Calculated properties

* CH3OH* → CH3* + OH* on CO-precovered Mo(321) (9.0 CO/nm²), supercell area of 1.11 nm²: harmonic transition-state theory on RPBE//rev-vdW-DF2 (remark: the layer has a lower arrangement that the search missed; the search may have missed a lower arrangement of the layer; the barrier may be too low, as DFT didn't follow the whole path) log10 of the rate constant of the forward reaction in s⁻¹ at 200 °C -1.2, log10 of the rate constant of the forward reaction in s⁻¹ at 300 °C 1.4, log10 of the rate constant of the forward reaction in s⁻¹ at 400 °C 3.3, log10 of the reactive uptake coefficient at 300 °C, excluding site blocking by the layer -13.8
* hydroxylated wurtzite ZnO(0001), with 5.6 bridging OH per nm², surface Zn atom (bonded to 3 O, and to C of the adsorbate; 1.1 Å below the adsorbate-free surface's top heavy atom) beside intact adsorbed C2H4, coverage 0.92 per nm²: r2SCAN ΔSCF on r2SCAN+rVV10 geometries (remark: the slab has an unscreened polarization field; a bond of the surface opens) Zn 2p3/2 final-state shift vs. the substrate line -0.26 eV
* H-covered GaAs(110) at a coverage of 13.3 H atoms/nm², starting from the clean surface, removal of one surface atom as GaH2(g), 1.35 nm² supercell: r2SCAN+rVV10 (remark: not checked against measurements; a rebuilt layer, which a real surface needn't reach; an upper bound) minimum removal energy over the sites sampled, any ligands coming from the surface 3.95 eV
* Hf(CH3O)(ads) on HfSi(210) (Si-term., b < c < a): r2SCAN+rVV10//rev-vdW-DF2 (remark: the same calculation in rev-vdW-DF2 missed its lab check) E_form using solid Hf and CH4, H2O and H2 gases as references 0.28 eV
* homogeneous gas reaction in which RhH(CO)3 oxidatively adds Si2H6 to afford RhH(SiH3)2(CO)3: transition-state theory with Eckart tunneling on r2SCAN-D4//ωB97X-D3(BJ) (remark: the same calculation in ωB97M-V missed its lab check on rates; may be far slower at low pressure) log₁₀[k∞(100 °C)/(cm³ molec⁻¹ s⁻¹)] -15.9, log₁₀[k∞(200 °C)/(cm³ molec⁻¹ s⁻¹)] -15.6, log₁₀[k∞(300 °C)/(cm³ molec⁻¹ s⁻¹)] -15.4, log₁₀[k∞(400 °C)/(cm³ molec⁻¹ s⁻¹)] -15.2
* gaseous SiFCl2Br, name: bromodichlorofluorosilane: G0W0@ωB97X-D3(BJ)//ωB97X-D3(BJ) IE of occupied level 7, numbered from the top with degenerate levels merged 16.9 eV, IE of occupied level 8, numbered from the top with degenerate levels merged 16.9 eV, IE of occupied level 9, numbered from the top with degenerate levels merged 19.4 eV
* anatase-type TiO2 containing 1 oxygen vacancy and 2 Ti-site In for every 8 formula units, space group P1, fully optimized lattice, most stable atomic arrangement found, axes referred to ideal anatase with a ≤ b: DFT-LDA (remark: the same calculation in r2SCAN+rVV10 missed its lab check; the anatase cell is probably only metastable; the anatase cell may be better seen as another phase, as it has trigonal-prismatic sites; the anatase cell is partly reconstructed) soft phonon frequency for polarization along a 306 cm^-1, soft-mode fraction of the ionic dielectric constant along b 0.15
* vapor-phase conversion of TaH2Br3 and AlH3 into TaH3Br2 and AlH2Br by exchange of ligands: r2SCAN-D4//ωB97X-D3(BJ) (remark: not checked against measurements) heat of reaction ΔH at 298 K -1.0 kJ/mol
* the aqueous reaction S(O)2(OH)(OOH) + H16O2Si10 (SMILES O[Si]1(O)[SiH]2[SiH2][SiH]3[SiH2][SiH]([SiH2]2)[SiH2][SiH]1[SiH2]3) → H2SO4 + H16O3Si10 (SMILES O[Si]1(O)O[SiH]2[SiH2][SiH]3[SiH2][SiH]([SiH2]2)[SiH2][SiH]1[SiH2]3), undissociated molecules at 1 mol/L in pure water, no explicit solvent: r2SCAN-D4/SMD//B3LYP-D4 (remark: checked against only a few measurements) Gibbs free energy of reaction at 25 °C -522.3 kJ/mol
* rutile titania (P4_2/mnm), Tc(Ti) defect, total spin moment of 2 μB in the +1 charge state and 3 μB in the 0 charge state: HSE06 hybrid DFT (remark: depends on the cell's size; the host also self-traps holes; from an extrapolated curve; such barriers missed their lab check, and real ones can be far lower) classical thermal barrier for hole capture from the 1D configuration-coordinate model, starting charge state 0 0.15 eV
* amorphous In-Ga-Zn oxide (In:Ga:Zn = 4:1:1), In atom (neighbours O at 2.09, 2.11, 2.16 and 2.25 Å; H at 1.77 Å; nearest metal In at 3.21 Å; 1.77 Å from the defect) at interstitial H (charge -1; as H on metal; nearest metals In at 1.8 Å, Zn at 2.0 Å, In at 2.6 Å, Ga at 3.0 Å and Ga at 3.2 Å): r2SCAN meta-GGA (remark: not checked against measurements; a learned potential made the glass; usually not the lowest form at this charge; without the cell's charged background, about 0.2 eV higher per unit of positive charge; with the core hole its sign may differ) initial-state chemical shift of the In 1s binding energy from its mean in the defect-free film 0.39 eV, initial-state In 1s core-level binding energy shift relative to the same atom in the defect-free structure 0.38 eV
* amorphous oxide of Ga and Zn in the atomic ratio 1:1, Ga atom (bonded to 4 O; 3.13 Å from the defect) at an O vacancy holding two H (charge +2; as one H on metal and a hydroxyl; the missing O was bonded to 2 Ga and 1 Zn; nearest metals Zn at 1.7 Å, Ga at 1.8 Å, Ga at 3.0 Å, Ga at 3.1 Å and Ga at 3.6 Å): r2SCAN meta-GGA (remark: such values missed their lab check; a learned potential made the glass; includes a lasting rearrangement of the glass) NQCC C_Q for Ga-71 -22.5 MHz, quadrupolar asymmetry parameter ηQ 0.72